Simulation summary

[r2SCAN+rVV10] Au13Ag3 (space group Amm2, no. 38): density of states within about 0.4 eV of the Fermi level = 0.267 states/eV per atom